Y on Si's site in diamond cubic Si (Fd-3m) (charge 0, spin 1/2, about C1 symmetry, nucleus: Si with 4 Si at 2.36 to 2.37 Å, 3.07 Å from the atom with the most spin, mean of 2 alike) was studied in HSE06 (remark: sensitive to the k-mesh; the isotropic part lacks core polarization), where its A_iso(²⁹Si) equals -32.4 MHz and its anisotropic HF interaction constant b for ²⁹Si (defined by A∥ = a + 2b) equals -1.65 MHz.